Computed values

1. Hf2Ta2C3 (space group R3m), (11-20) surface, 6.4 Å film: BEEF-vdW work function 3.71 eV
2. alpha-cobalt (space group No. 194), (0001) surface plane, 9.9 Å film: GGA-PBEsol work function 5.12 eV [observed: work function 5.2 eV (single crystal, (0001) face, angle-resolved photoemission)]
3. Co2 La1 P2 (space group No. 129), (100) surface plane, 6.0 Å film: GGA-PBEsol work function 3.72 eV
4. Nb2 Ta1 W8 (space group No. 12), (110) surface plane, 9.3 Å film: r2SCAN+rVV10 work function 4.02 eV
5. P1 Pd1 Ti1 (space group No. 62), (001) surface plane, 7.3 Å film: r2SCAN meta-GGA work function 3.77 eV
6. MgAgCuIn (space group F-43m), (110) surface, 4.6 Å film: TM work function 4.10 eV
7. Cu1 In3 (space group No. 11), (010) surface plane, 3.9 Å film: r2SCAN meta-GGA work function 4.22 eV
8. Eu1 Ir1 Sn2 (space group No. 63), (001) surface plane, 11.2 Å film: HSE06 hybrid DFT work function 4.03 eV
9. C1 Hf1 N2 Nb3 (space group No. 44), (010) surface plane, 11.1 Å film: r2SCAN meta-GGA work function 3.22 eV
10. Ag7 Al1 (space group No. 139), (100) surface plane, 10.1 Å film: HSEsol work function 4.27 eV
11. Sc3ZnGa3Ge2 (space group P-62m), (10-10) surface, 5.9 Å film: r2SCAN meta-GGA work function 3.39 eV
12. AuCu (space group I41/amd), (110) surface, 12.0 Å film: r2SCAN meta-GGA work function 4.70 eV